First-principles data

When BaSrZrSnO6 [P4/mmm, #123] (2 + 2 superlattice) is calculated with MACE-MPA-0+D3(BJ) (machine-learned potential), the bulk modulus B is 148 GPa. When HfZrW2N4 [P-6m2, #187] (2 + 2 superlattice) is calculated with GGA-PBEsol, the average volume per atom is 11 Å³ per atom. We ran GW (G0W0 from PBEsol) on Cs2Sn2IBrCl4 [P4/mmm] (1 + 1 superlattice) and found that its calculated band gap is 1.3 eV. We ran GGA-PBEsol on In3AlPNSb2 [Pmm2, #25] (2 + 2 superlattice) and found that its mean density of states in a window of roughly ±0.4 eV centred on E_F is 0.221 states/eV per atom. When a two-dimensional structure of Ge2SbBiSe5 (two layers, turned 180°, Se over Sb) is calculated with rev-vdW-DF2 (remark: doubtful), the VBM depth below vacuum is 5.3 eV. We ran GGA-PBEsol on Li2CuHgSb2 [P3m1, #156] (1 + 1 superlattice) and found that its bulk modulus B is 56 GPa. When a two-dimensional structure of ScGaS3 is calculated with SCAN (remark: doubtful: it includes the strain energy of another functional's geometry), the ΔE_f is -1.5 eV per atom. When MoWGe2Si2 [Cmm2, #35] (2 + 2 superlattice) is calculated with PET-OMat-S (machine-learned potential), the ΔE_f is -0.2 eV per atom. When Ti4CN3 [Cmmm] is calculated with LDA, the calculated band gap is 0.0 eV. We ran PBE+D2 on PdNiSTe [P3m1, #156] and found that its mean density of states in a window of roughly ±0.4 eV centred on E_F is 0.599 states/eV per atom. We ran GGA-PBE on KLiTaNbO6 [R3] (1 + 1 superlattice) (remark: doubtful: it includes the strain energy of another functional's geometry) and found that its ΔE_f is -2.6 eV per atom. We ran MACE-MPA-0 (machine-learned potential) on ThPS [P4/nmm, #129] and found that its ΔE_f is -1.6 eV per atom.